{"compound": "alpha-alumina", "space_group": "R-3c, No. 167", "system": "Al vacancy next to a substitutional C impurity at the Al site (V_Al–C_Al), charge 0, spin 1, about C1 symmetry, nucleus: Al with 6 O at 1.81 to 2.05 Å, 4.23 Å from the atom with the most spin", "method": "DD-PBE0 on HSE06 geometries", "remark": "the ground state is unsure", "²⁷Al quadrupolar coupling constant [MHz]": 5.67, "net spin within the atom's Voronoi cell [electrons]": -0.007}
{"compound": "aluminum nitride", "system": "substitutional P impurity at the N site (P_N), charge +3, spin 1/2, about C1 symmetry, nucleus: Al with 4 N at 1.87 to 1.91 Å, 4.98 Å from the atom with the most spin", "method": "PBEsol on HSE06 geometries", "remark": "a lower, rearranged state exists; the sign means little, as η is near 1", "²⁷Al quadrupolar coupling constant [MHz]": 3.34}